Calculated properties

Formula  Symmetry  Case  Theory  Remark  E_surf [J/m^2]
KH2NiPO5(100)  Pmn21  5.5 Å thick film  DFT (r2SCAN)  -  0.5
PtCo4(110)  I4/m  12.0 Å thick film  hybrid DFT (HSE06)  doubtful: it includes the strain energy of another functional's geometry  1.9
Co5Fe2Ti(100)  I4/mmm  7.7 Å thick film  DFT (r2SCAN)  doubtful  2.4
NiAu4Cu5  P4/mmm  (110) surface, 4.1 Å film  optPBE-vdW  doubtful: it includes the strain energy of another functional's geometry  1.3
Mo3Ta2(0001)  R-3m  4.6 Å thick film  HSE12s  doubtful: it includes the strain energy of another functional's geometry  3.7
Ga4NiCa(001)  Pmma  6.8 Å thick film  PET-OMat-S (machine-learned potential)  -  0.6
Ta6Ni7  R-3m  (10-11) surface, 12.3 Å film  DFT (LDA)  doubtful: it includes the strain energy of another functional's geometry  3.5
potassium hexafluoroplatinate(V)  R-3m  (11-20) slab, 7.6 Å thick film  DFT-PBEsol  -  0.1
HfCu2In  Fm-3m  (110) surface, 8.9 Å film  DFT (LDA)  doubtful: it includes the strain energy of another functional's geometry  1.8
InAg4Au(11-20)  P3m1  8.9 Å thick film  HSEsol  doubtful: it includes the strain energy of another functional's geometry  0.8
BaAuO2  C2/m  (110) surface, 8.8 Å film  DFT (r2SCAN)  -  1.2
ZnSn4  Ccce  (010) surface, 11.8 Å film  hybrid DFT (HSE06)  doubtful: it includes the strain energy of another functional's geometry  0.4
La3RhAu  Cmcm  (110) surface, 11.7 Å film  r2SCAN+SOC  doubtful: it includes the strain energy of another functional's geometry  0.9
IrNb(001)  Pmma  9.6 Å thick film  hybrid DFT (HSE06)  doubtful: it includes the strain energy of another functional's geometry  2.5
NiCoRu(010)  Pmm2  12.5 Å thick film  DFT-PBEsol  -  3.0
NiSrGe2(11-20)  R-3m  8.0 Å thick film  BEEF-vdW  doubtful: it includes the strain energy of another functional's geometry  0.8